Simulation summary

amorphous In-Ga-Zn oxide (In:Ga:Zn = 3:1:2), O atom (neighbours Ga at 1.85 Å (which has 5 O), Zn at 1.97 Å (4 O), Zn at 2.02 Å (4 O), In at 2.25 Å (4 O); 2.87 Å from the defect) at an O vacancy (charge 0; the missing O was bonded to 2 In and 1 Ga; nearest metals In at 1.5 Å, In at 1.6 Å, Ga at 2.9 Å, Ga at 3.1 Å and In at 3.4 Å), 1 eV broadening, energy scale calibrated to ZnO's measured peak by LAK with a full core hole on r2SCAN geometries (remark: not checked against measurements; a learned potential made the glass; it may ionize in a larger cell; includes a lasting rearrangement of the glass) -> O K-edge σ_abs at peak 1 of 3 0.92 Mb, maximum cross-section σ_max of O K-edge absorption peak 2 of 3 0.60 Mb, O K-edge XANES peak cross-section (peak 3 of 3) 0.60 Mb